Ba₂PdCu intermetallic (space group Amm2) by MACE-MPA-0 (machine-learned potential) → GH 12.25 GPa, isotropic Young's modulus in the Voigt–Reuss–Hill (VRH) scheme 30.60 GPa, Poisson's ratio (Voigt–Reuss–Hill average) 0.249, longitudinal acoustic velocity (polycrystalline average) 2.551 km/s, polycrystalline shear wave velocity 1.474 km/s, Debye characteristic temperature from elastic data 152.3 K
Zr4SeS (space group C2/m) by PET-MAD-S 1.6 (machine-learned potential) → GH 44.80 GPa, isotropic Young's modulus in the Voigt–Reuss–Hill (VRH) scheme 117.8 GPa, highest zone-center phonon frequency of the computed cell 278.7 cm-1, enthalpy of mixing ΔH_mix from the P63/mmc end members Zr₂S and Zr₂Se 12.75 meV/atom, Poisson's ratio (Voigt–Reuss–Hill average) 0.315, longitudinal acoustic velocity (polycrystalline average) 5.180 km/s
GaAl2N2P (space group Cm) by DFT-PBEsol → GH 79.58 GPa, isotropic Young's modulus in the Voigt–Reuss–Hill (VRH) scheme 201.3 GPa, Poisson's ratio (Voigt–Reuss–Hill average) 0.265, hardness (Vickers, empirical estimate) 12.02 GPa, longitudinal acoustic velocity (polycrystalline average) 8.113 km/s, polycrystalline shear wave velocity 4.590 km/s
Sc2SnAs (space group R-3m) by SevenNet-0 (machine-learned potential) → GH 16.60 GPa, isotropic Young's modulus in the Voigt–Reuss–Hill (VRH) scheme 46.43 GPa, C11 91.43 GPa, C12 65.89 GPa, C13 64.01 GPa, C33 119.3 GPa
SnHfSi2O8 (space group Cmm2) by PET-OMAD-S (machine-learned potential) → GH 130.8 GPa, isotropic Young's modulus in the Voigt–Reuss–Hill (VRH) scheme 330.4 GPa, Poisson's ratio (Voigt–Reuss–Hill average) 0.263, longitudinal acoustic velocity (polycrystalline average) 7.800 km/s, polycrystalline shear wave velocity 4.422 km/s, Debye characteristic temperature from elastic data 680.4 K
ZnTiF₆ (zinc titanium fluoride) (space group Fm3̄m) by PBEsol+U → GH 37.55 GPa, isotropic Young's modulus in the Voigt–Reuss–Hill (VRH) scheme 100.7 GPa, C11 235.1 GPa, C12 40.08 GPa, C44 17.26 GPa
LuMgNS (space group P4/mmm) by PET-OMat-S+D3(BJ) (machine-learned potential) → GH 87.75 GPa, isotropic Young's modulus in the Voigt–Reuss–Hill (VRH) scheme 213.0 GPa, C11 289.1 GPa, C12 75.40 GPa, C13 43.78 GPa, C33 225.4 GPa
Cd₄MgTe₂Se₃ (space group P1) by PET-OMat-S (machine-learned potential) → GH 14.55 GPa, isotropic Young's modulus in the Voigt–Reuss–Hill (VRH) scheme 38.92 GPa, Poisson's ratio (Voigt–Reuss–Hill average) 0.337, longitudinal acoustic velocity (polycrystalline average) 3.428 km/s, polycrystalline shear wave velocity 1.699 km/s, Debye characteristic temperature from elastic data 179.2 K
Ni₂Y₂GeSi (space group P6̄m2) by PET-OMat-S (machine-learned potential) → GH 27.97 GPa, isotropic Young's modulus in the Voigt–Reuss–Hill (VRH) scheme 75.55 GPa, C11 171.5 GPa, C12 90.00 GPa, C13 89.05 GPa, C33 72.84 GPa
CdLiSBr (space group P3m1) by PET-OMat-S (machine-learned potential) → GH 11.16 GPa, isotropic Young's modulus in the Voigt–Reuss–Hill (VRH) scheme 30.02 GPa, C11 54.84 GPa, C12 30.32 GPa, C13 20.78 GPa, C33 42.67 GPa
TiCu₅ intermetallic (space group Cmmm) by SevenNet-l3i5 (machine-learned potential) → GH 34.68 GPa, isotropic Young's modulus in the Voigt–Reuss–Hill (VRH) scheme 95.81 GPa, Poisson's ratio (Voigt–Reuss–Hill average) 0.382, longitudinal acoustic velocity (polycrystalline average) 4.748 km/s, polycrystalline shear wave velocity 2.078 km/s, Debye characteristic temperature from elastic data 300.2 K
ZnHfN2 (space group I41/amd) by PET-OMat-S (machine-learned potential) → GH 89.92 GPa, isotropic Young's modulus in the Voigt–Reuss–Hill (VRH) scheme 231.2 GPa, C11 373.9 GPa, C12 190.7 GPa, C13 136.5 GPa, C33 158.0 GPa